Simulation summary

orthorhombic Ta2NbSi6 (C222, No. 21) (shear strain of +6.75% between the [100] and [001] directions) was studied in PBE, where its density of electronic states g(E) within roughly 0.2 eV on either side of the Fermi level equals 0.379 states/eV per atom, its E_strain equals 28.83 meV per atom and its stress in shear equals 9.142 GPa.
tetragonal ordered In0.5Ga0.5Te (I4/mcm, No. 140) (under a pressure of 4 GPa, starting symmetry P4/ncc) was studied in r2SCAN, where its crystallographic density Dx equals 6.707 g cm⁻³, its nearest-neighbor distance averaged over all atoms equals 2.802 Å and its shortest interatomic distance involving Ga equals 2.630 Å.